Task: estimate the r²SCAN result for Sr6CaHf(BO3)6 (R-3).
Answer: formation energy -3.14 eV per atom

Q: What does r²SCAN give for Ti3Ru4Si(11-26) (R-3m)?
A: The surface energy is 3.06 J/m².

Q: What does r2SCANh give for MgInCrO4 (Imma)?
A: The computed least direct gap is 3.89 eV, the computed band gap with spin-orbit coupling is 3.89 eV, the density is 5.27 g/cm³ and the energy above competing phases is 65 meV/atom.

Q: What does r2SCAN+rVV10 give for Sc6CoSb2 (P-62m)?
A: The density is 4.87 g/cm³, the energy above competing phases is 12 meV/atom, the cohesive energy is 4.65 eV/atom and the states at Fermi level is 0.59 per eV per atom.